Zr3NbC4 (R-3m), S substituting for C (next to 6 Zr), 1 in 16 by r²SCAN → D(E) averaged from about 0.4 eV below to about 0.4 eV above E_F 0.229 states/eV per atom
YB2C2 (P4/mbm), Ta substituting for Y, 1 in 8 by GGA-PBEsol → D(E) averaged from about 0.4 eV below to about 0.4 eV above E_F 0.153 states/eV per atom
L11 NiCu (R-3m, rhombohedral) by GGA-PBEsol (remark: doubtful) → D(E) averaged from about 0.4 eV below to about 0.4 eV above E_F 0.917 states/eV per atom, spin polarization near the Fermi level -19.33 %, largest local spin magnetic moment μ_spin 0.202 μB
PtSeTe, neutral Se(Pt) (site 3 of 3) in a sheet, 36-atom supercell by GGA-PBE → D(E) averaged from about 0.4 eV below to about 0.4 eV above E_F 0.254 states/eV per atom
spinel NiCo2S4, As(S), 6.25% As doping by GGA-PBEsol → D(E) averaged from about 0.4 eV below to about 0.4 eV above E_F 0.492 states/eV per atom
HfTa2C3 (P-3m1), Mn substituting for Ta, 1 in 8 by GGA-PBE → D(E) averaged from about 0.4 eV below to about 0.4 eV above E_F 0.293 states/eV per atom
trigonal InGa2As2Sb (P3m1, trigonal), neutral In(As) (next to 1 Ga and 3 In), 24-atom supercell by PBE+D3(BJ) → D(E) averaged from about 0.4 eV below to about 0.4 eV above E_F 0.167 states/eV per atom
hexagonal MoVS4 (P-6m2, hexagonal) by SCAN → D(E) averaged from about 0.4 eV below to about 0.4 eV above E_F 0.155 states/eV per atom, spin polarization near the Fermi level -37.50 %, largest local spin magnetic moment μ_spin 0.968 μB
triclinic ordered W0.5Mo0.5Si2 (P-1, triclinic) by GGA-PBE → D(E) averaged from about 0.4 eV below to about 0.4 eV above E_F 0.132 states/eV per atom
rhombohedral CdGeP2 (R3m, rhombohedral), In(Ge), substituted fraction x = 1/7 by DFT-LDA → D(E) averaged from about 0.4 eV below to about 0.4 eV above E_F 0.234 states/eV per atom
triclinic CuIn2Al3O8 (P1, triclinic), Sn(In) (site 2 of 2), substituted fraction x = 1/4 by RPBE → D(E) averaged from about 0.4 eV below to about 0.4 eV above E_F 0.051 states/eV per atom
rhombohedral SnSi3CGe3 (R3m, rhombohedral), neutral Si(C), 32-atom supercell by GGA-PBEsol → D(E) averaged from about 0.4 eV below to about 0.4 eV above E_F 0.051 states/eV per atom
hexagonal HfZr5N6 (P-6m2, hexagonal), C(N) (site 1 of 3), 5.56% C doping by GGA-PBEsol → D(E) averaged from about 0.4 eV below to about 0.4 eV above E_F 0.259 states/eV per atom
L12 ScAl3, Ti(Sc), 25% Ti doping by DFT-LDA → D(E) averaged from about 0.4 eV below to about 0.4 eV above E_F 0.320 states/eV per atom
trigonal TaNbWP3 (P3m1, trigonal) by r²SCAN → D(E) averaged from about 0.4 eV below to about 0.4 eV above E_F 0.329 states/eV per atom
rhombohedral PtNi3Si4 (R3, rhombohedral), Ge(Si) (next to 6 Ni, 1 Pt and 6 Si), 25% Ge doping by r²SCAN → D(E) averaged from about 0.4 eV below to about 0.4 eV above E_F 0.354 states/eV per atom
AgAl3 (Cmmm), neutral Ag-on-Al antisite (next to 4 Ag and 8 Al), 32-atom cell by SCAN → D(E) averaged from about 0.4 eV below to about 0.4 eV above E_F 0.342 states/eV per atom
hexagonal Li7Mg (P-6m2, hexagonal), Ag(Mg), substituted fraction x = 1/6 by r²SCAN → D(E) averaged from about 0.4 eV below to about 0.4 eV above E_F 0.415 states/eV per atom
cubic Co3Ru (Pm-3m, cubic) by r²SCAN → D(E) averaged from about 0.4 eV below to about 0.4 eV above E_F 0.840 states/eV per atom, spin polarization near the Fermi level -35.37 %, largest local spin magnetic moment μ_spin 1.933 μB
VSSe, 2D form by PW91 → D(E) averaged from about 0.4 eV below to about 0.4 eV above E_F 0.607 states/eV per atom, spin polarization near the Fermi level 9.03 %, largest local spin magnetic moment μ_spin 0.628 μB
tetragonal Fe5CuPd2N2 (I4/mmm, tetragonal) by GGA-PBE → D(E) averaged from about 0.4 eV below to about 0.4 eV above E_F 0.786 states/eV per atom, spin polarization near the Fermi level -64.44 %, largest local spin magnetic moment μ_spin 2.623 μB, mixing energy relative to Cu3PdN and Fe3PdN in the Pm-3m structure 10.62 meV per atom
cubic Zr4C3N (Pm-3m, cubic) by AM05 → D(E) averaged from about 0.4 eV below to about 0.4 eV above E_F 0.200 states/eV per atom, mixing energy relative to ZrN and ZrC in the Fm-3m structure -40.31 meV per atom
(10-10) hcp Al surface, film thickness 9.9 Å by GGA-PBE → D(E) averaged from about 0.4 eV below to about 0.4 eV above E_F 0.471 states/eV per atom
α-ThSi2-type LaSi2, neutral Si(i), 30-atom supercell by r²SCAN → D(E) averaged from about 0.4 eV below to about 0.4 eV above E_F 0.429 states/eV per atom